DFT results

| Compound | Symmetry | Method | Result |
|---|---|---|---|
| Al5P2AsN2 | I-4m2, no. 119 | HSE06 | formation energy from the elements -0.8 eV atom⁻¹ |
| Mo2W2Se7S | P1, no. 1 | r²SCAN+D3(BJ) | calculated density 7.838 g/cc; mean distance to the closest neighbouring atom 2.484 Å; a-axis length 6.569 Å; length of lattice vector b 6.571 Å; cell parameter along the c axis 6.755 Å; average distance from Se to its 3 nearest neighbors 2.526 Å |